Computed values

| Crystal | Symmetry | Case | Method | Remark | Result |
|---|---|---|---|---|---|
| MoSi2-type Au2Al | - | Cd-on-Al substitution, 1 in 16 | DFT (LDA) | - | near-Fermi-level density of states (DOS, window half-width ≈ 0.4 eV) 0.262 states/eV per atom |
| orthorhombic Mn6FeCo5 | Immm, #71 | (001) facet, 5.9 Å film | HISS | doubtful | workfunction 3.80 eV |
| monoclinic ordered Hf0.5Zr0.5SSe | Cm, #8 | 2D form, 1 layer | r2SCAN+D3(BJ) | - | ionization potential (IP) 6.19 eV |
| orthorhombic CoNiSi4 | Pmmn, #59 | (100) facet, 5.6 Å film | DFT (r2SCAN) | - | calculated electronic band gap 0.00 eV |
| monoclinic ordered SnSe0.25S0.25Te0.5 | Pm, #6 | - | DFT (r2SCAN) | - | volume 30.7 Å3/atom |
| triclinic Hf4TaSSe9 | P1, #1 | neutral Se-site vacancy (site 8 of 9), 30-atom cell | r2SCAN+D3(BJ) | - | avg. 1NN radial relaxation around the defect (+ outward, − inward) 0.413 Å; largest atomic shift in the host crystal 0.512 Å |
| tetragonal CrGeO4 | I4_1md, #109 | neutral Ge-site vacancy, 36-atom cell | hybrid DFT (HSE06) | - | near-Fermi-level density of states (DOS, window half-width ≈ 0.4 eV) 0.017 states/eV per atom; total spin magnetic moment of the cell 8 μB; maximum site-projected spin moment 2.141 μB |
| orthorhombic In2AsPS6 | Imm2, #44 | - | hybrid DFT (HSE06) | - | mass density 3.268 g cm⁻³; average nearest-neighbor distance 2.287 Å; lattice parameter a 7.206 Å; length of lattice vector b 8.133 Å; c-axis lattice parameter 9.154 Å; mean bond length at the P site for 4-fold coordination 2.048 Å |
| orthorhombic In2TiO3 | Pnma, #62 | (100) facet, 17.9 Å film | vdW-DF-cx | - | ionization potential (IP) 4.30 eV |
| trigonal BiSb2Te3 | P-3m1, #164 | - | DFT (LDA) | - | calculated energy gap between occupied and unoccupied states 0.000 eV |
| cubic Ti6Ni7Al16 | Fm-3m, #225 | Si-on-Al substitution (12-fold site), 1 in 16 | hybrid DFT (HSE06) | - | energy of substitution -0.37 eV |
| monoclinic Sb8Te3 | C2/m, #12 | neutral Sb-site vacancy (site 2 of 4), 33-atom cell | r2SCAN+D4 | - | near-Fermi-level density of states (DOS, window half-width ≈ 0.4 eV) 0.278 states/eV per atom |
| rhombohedral InGaZnO4 | R3m, #160 | Cr-on-In substitution, 1 in 4 | DFT (r2SCAN) | - | lattice parameter a 3.277 Å; c-axis lattice parameter 25.66 Å; average distance from the impurity site to the 6 nearest atoms 2.046 Å; relative change in mean atomic volume -2.391 % |
| Hf2ZrSe6 | - | 2D form | hybrid DFT (HSE06) | - | calculated widest band gap in the vicinity of the Fermi level 1.374 eV; calculated energy gap between occupied and unoccupied states 1.374 eV |
| tetragonal PtNi2Ga | I-4m2, #119 | (100) facet, 5.6 Å film | DFT (r2SCAN) | - | workfunction 4.93 eV |
| rhombohedral Li3CuCl4 | R3m, #160 | (11-20) facet, 5.7 Å film | hybrid DFT (HSE06) | - | ionization potential (IP) 6.39 eV |
| SrCuTaS4 | P21/m | Mg substituting for Cu, 1 in 4 | hybrid DFT (HSE06) | - | calculated widest band gap in the vicinity of the Fermi level 1.986 eV; calculated energy gap between occupied and unoccupied states 0.906 eV; total spin magnetic moment of the cell 1 μB; maximum site-projected spin moment 0.469 μB |
| full-Heusler HfNi2Sn | Fm-3m, #225 | (110) facet, 8.8 Å film | hybrid DFT (HSE06) | - | near-Fermi-level density of states (DOS, window half-width ≈ 0.2 eV) 0.458 states/eV per atom |
| triclinic ordered V2Al2.5Ga0.5 | P-1, #2 | - | DFT (LDA) | doubtful: it includes the strain energy of another functional's geometry | E_mix (ref. V2Al3 and V2Ga3, both C2/m) -3.813 meV/atom |
| tetragonal ordered Ba0.5Ca0.5Au | P4/mmm, #123 | - | MACE-MPA-0 (machine-learned potential) | - | Hill shear modulus 17.13 GPa; VRH-averaged elastic modulus E 44.15 GPa; elastic tensor component C11 56.56 GPa; elastic tensor component C12 21.99 GPa; elastic tensor component C13 21.83 GPa; elastic tensor component C33 70.54 GPa |
| monoclinic ordered AgGaSe0.5Te1.5 | C2, #5 | Sb-on-Te substitution (site 2 of 2), 1 in 12 | MACE-MPA-0 (machine-learned potential) | - | energy of substitution 0.82 eV |
| tetragonal Cu4Zn3 | I4/mmm, #139 | neutral Cu-site vacancy (next to 8 Cu and 6 Zn), 35-atom cell | WC | - | near-Fermi-level density of states (DOS, window half-width ≈ 0.4 eV) 0.276 states/eV per atom |
| orthorhombic Y2Pt4Al3Sn | C222, #21 | Ir-on-Pt substitution (site 1 of 3), 1 in 12 | DFT (r2SCAN) | - | near-Fermi-level density of states (DOS, window half-width ≈ 0.4 eV) 0.414 states/eV per atom |
| cubic TaV2Ru | F-43m, #216 | (110) facet, 4.3 Å film | TM | - | workfunction 4.55 eV |